{"compound": "platinum chromium tin oxide (PtCrSnO6)", "space_group": "P42nm, tetragonal", "method": "DFT-r2SCAN", "centroid of the Pt-projected phonon DOS [cm^-1]": 206, "centroid of the Cr-projected phonon DOS [cm^-1]": 320, "centroid of the Sn-projected phonon DOS [cm^-1]": 207, "centroid of the O-projected phonon DOS [cm^-1]": 483}